Computed values

According to r2SCAN+D3(BJ), the point defect In_Zr in ZrSnPtS₆ (P3m1) (site fraction 1/4) has a substitution energy of 4.7 eV.

At the r2SCAN meta-GGA level, the point defect Si_Ga (12-fold site) in Y₇Ga₃N₂ (P2/m) (site fraction 1/6) shows a density of states within about 0.4 eV of the Fermi level of 0.422 states/eV per atom.

According to WC, Hf₆CN₅ (Cmmm) (remark: doubtful: it includes the strain energy of another functional's geometry) has a formation energy of -2.0 eV per atom.

According to DFT-LDA, InGaAl2N4 (C2/m) has a computed band gap of 1.8 eV.

At the rVV10 level, Hf₄S₃Se₃Te₂ (P1) (remark: doubtful: it relaxed to a cell whose proportions differ from the given one's by over 8%) shows a density of states within about 0.4 eV of the Fermi level of 0.197 states/eV per atom.

According to GGA-PBEsol, Mg₄IrPdIn₂ (P-6m2) (remark: without LO-TO splitting) has a highest zone-center phonon frequency of 301 cm⁻¹.

At the r2SCAN+D4 level, the point defect In_Al in AuAl (P-6m2) (3.7% In doping) shows a density of states within about 0.4 eV of the Fermi level of 0.285 states/eV per atom.

In experiments on undoped CaRbF3 (perovskite, Pm-3m), the band gap is 10.8 eV (impurity luminescence excitation spectrum). At the DFT-LDA level, substitutional K on the Rb site in CaRbF3 (P4/mbm, #127) (1-in-6 replacement) shows a computed widest gap near the Fermi level of 6.754 eV and a computed gap between filled and empty levels of 6.754 eV.

According to r2SCAN meta-GGA, CaIrIn₂ (Cmcm) has a volume of 22 Å³ per atom.

At the rVV10 level, Ta₂NiS₄ (P-3m1) shows a lattice constant a of 3.390 Å, a lattice constant c of 12.05 Å, a density of 7.601 g/cm³, a mean distance to the nearest neighbour of 2.464 Å and a mean spacing of the layers of 12.05 Å.

At the r2SCAN meta-GGA level, AuCu3-type YPd₃ (111) (11.7 Å thick layer) shows a density of states within about 0.2 eV of the Fermi level of 0.383 states/eV per atom.

According to r2SCAN meta-GGA, the point defect Hf_Ti in ZrTiTa₂N₄ (Pmm2) (site fraction 1/4) has a substitution energy of -0.1 eV.

According to HISS+SOC, strontium tellurate (001) (P2/c) (10.6 Å thick layer) has an electron affinity of 3.1 eV.

At the SG4 level, TiMoNi2Al4 (Pmm2) shows a density of states within about 0.4 eV of the Fermi level of 0.673 states/eV per atom.

According to GGA-PBEsol, the point defect Pd_Co in VIrCoGa (F-43m) (site fraction 1/8) has a substitution energy of 0.2 eV.

At the r2SCAN meta-GGA level, antimony-site lutetium in Sb2Se2Te (R-3m) (1-in-14 replacement) shows a computed widest gap near the Fermi level of 0.810 eV and a computed gap between filled and empty levels of 0.810 eV.